{"formula": "partially F-terminated AlN(0001) (three F to every four top Al atoms)", "case": "surface Al atom (bonded to 3 N and F; 1.8 Å below the adsorbate-free surface's top heavy atom; one of 2 alike) beside intact adsorbed HBr, coverage 1.00 per nm²", "xc": "r2SCAN ΔSCF on r2SCAN+rVV10 geometries", "remark": "its lab check passed, but had no case like this; the slab has an unscreened polarization field; at best metastable, as a reacted form is lower; a bond of the surface opens", "final-state (screening) part of the Al 2p3/2 shift (relative to the substrate's own line) [eV]": 0.29}